Calculated properties

Compound; Space group; System; Method; Remark; Result
Ba3(BO3)As; P63/mmc; -; DFT-r2SCAN; -; "average second-order on-site IFC of Ba atoms 79 N/m; average second-order on-site IFC of B atoms 576 N/m; average second-order on-site IFC of As atoms 53 N/m; average second-order on-site IFC of O atoms 264 N/m"
rubidium aluminum selenide (RbAlSe2); Fddd, no. 70; T/K = 300; r²SCAN+rVV10; -; "median phonon MFP for thermal transport 4.4 nm; median speed of heat-carrying phonons 1.9 km s⁻¹; median relaxation time τ of the heat carriers 2.1 ps"
SrAgP; P63/mmc; holes; HSE06 + SOC; -; "maximum PF/τ at 300 K 5.3 ×10¹⁰ W/(m K² s); maximum PF/τ at 600 K 14 ×10¹⁰ W/(m K² s); maximum PF/τ at 900 K 26 ×10¹⁰ W/(m K² s)"
ZnAg2SiTe4; I-42m, no. 121; -; r²SCAN + SOC; The undoped crystal's own electrons and holes change the coefficient by 10 μV/K or more up to 10¹⁸ per cm³ at 600 K and up to 10¹⁹ at 900 K, and the second set's often at heavier doping and lower temperature too. Those values, of which some even have their sign reversed, hang on the gap, and on giving electrons and holes the same relaxation time. r2SCAN usually makes a gap too narrow. HSE06 gives these bands a gap of 0.75 eV; "a-axis Seebeck coefficient αa (undoped, T = 300 K) -304 μV/K; a-axis Seebeck coefficient αa (undoped, T = 600 K) -216 μV/K; a-axis Seebeck coefficient αa (undoped, T = 900 K) -158 μV/K; intrinsic Seebeck coefficient along the c axis at 300 K -361 μV/K; intrinsic Seebeck coefficient along the c axis at 600 K -178 μV/K; intrinsic Seebeck coefficient along the c axis at 900 K -106 μV/K"
CoCu2Ba2O2S2; I4/mmm, no. 139; -; DFT-r2SCAN; -; "square root of the per-axis mean-square displacement (MSD) of Ba at 0 K 0.036 Å; square root of the per-axis mean-square displacement (MSD) of Cu at 0 K 0.058 Å; square root of the per-axis mean-square displacement (MSD) of Co at 0 K 0.042 Å; square root of the per-axis mean-square displacement (MSD) of O at 0 K 0.063 Å; square root of the per-axis mean-square displacement (MSD) of S at 0 K 0.053 Å"
strontium ruthenium tantalum oxide (SrRuTaO6); P312, no. 149; -; DFT-r2SCAN; without LO-TO splitting; highest Γ-point phonon frequency 734 cm-1
GaCaSrGeN; P21/m, no. 11; -; r²SCAN + SOC; The undoped crystal's own electrons and holes change the coefficient by 10 μV/K or more up to 10¹⁸ per cm³ at 300 K, up to 10¹⁹ at 600 K and up to 10²⁰ at 900 K, and the second set's often at heavier doping and lower temperature too. Those values hang on the gap, and on giving electrons and holes the same relaxation time. r2SCAN usually makes a gap too narrow. HSE06 gives these bands a gap of 0.49 eV; "Seebeck coefficient α without doping (third most conductive axis, T = 300 K) 45 μV/K; Seebeck coefficient α without doping (third most conductive axis, T = 600 K) -36 μV/K; Seebeck coefficient α without doping (third most conductive axis, T = 900 K) -70 μV/K"
AlWB MAB phase; -; -; PBEsol + SOC; -; "superconducting critical temperature Tc at μ* = 0.10 0.00 K; superconducting critical temperature Tc at μ* = 0.16 0.00 K"